* RhAsSe (space group Pca21): r²SCAN effective electron mass in the c direction 0.36 mₑ, effective mass of electrons along the crystallographic a axis 0.47 mₑ, electron effective mass along [010] 0.66 mₑ
* C3H6N2O2S (space group P21/c): r²SCAN+rVV10 electron mass 22° off the c-axis 2.0 mₑ, electron effective mass along [010] 2.7 mₑ, me* (22° from a*) 5.2 mₑ
* rubidium zinc plutonium oxide (Rb2ZnPu3O12) (space group R-3m): r²SCAN effective mass of electrons in the (001) plane 19 mₑ
* BaIn2Te4 (space group I4/m): r²SCAN+rVV10 effective mass of electrons in the (001) plane 0.43 mₑ, effective electron mass in the c direction 0.26 mₑ